## ZrSi2O6 (C2/m)
PBEsol results
lowest q = 0 optical phonon frequency ν_opt (minus sign if imaginary): 91.81 cm^-1
⟨ε_∞⟩: 4.101
directionally averaged long-wavelength refractive index: 2.025

## LN-type ZnSnO3, uniaxial [1-100] strain of +4.5%
PET-MAD-S 1.6 (machine-learned potential) results
strain energy: 15.74 meV per atom
uniaxial normal stress (compression negative): 9.803 GPa

## SrTe3 (P4/mbm)
evGW0@r²SCAN results
remark: doubtful: the cell's symmetry or starting geometry may have kept it from a lower structure
calculated minimum vertical band gap: 1.648 eV

## Ga3P2Sb (Cm)
PBEsol results
volume per atom: 22.7 Å3/atom

## InGa3N3Sb (P3m1)
PBEsol results
lowest q = 0 optical phonon frequency ν_opt (minus sign if imaginary): 29.36 cm^-1

## Ti2Pt2Cu2InAl (P-4m2)
PET-OMat-S (machine-learned potential) results
G_H: 39.58 GPa
Hill-averaged Young's modulus: 109.1 GPa
elastic modulus C11: 236.6 GPa
elastic modulus C12: 71.02 GPa
elastic modulus C13: 140.7 GPa
elastic modulus C33: 171.4 GPa

## Ni4MnGe3 (Im-3m)
PBEsol results
remark: not the ground state
calculated band gap E_g: 0.00 eV

## Os3As2 (P-3m1)
HSE06 results
lowest q = 0 optical phonon frequency ν_opt (minus sign if imaginary): 81.28 cm^-1